Simulation summary

ordered Sn0.5Ge0.5Te0.5Se1.5, freestanding sheet by DFT-PBE (remark: doubtful: the cell and its end members may not have kept one structure) → energy of mixing from SnGeSe4 and SnGeTe4 as such sheets 5.517 meV/atom